First-principles data

compound  case  functional  remark  Bader charge on the attacked Sr atom [e]  Bader charge on the leaving O atom [e]
amorphous SrTiO3  reaction Sr-O + NH3 → Sr-NH2 + H-O of one molecule with one Sr-O bond, at one 2.5 Å bond picked as typical, with the attacked Sr bonded to 8 O, and the leaving O to 1 Ti and 4 Sr at angles of 87°, 95°, 104° and 105° to the bond, before the molecule comes  r2SCAN+rVV10  a learned potential made the glass  1.60  -1.30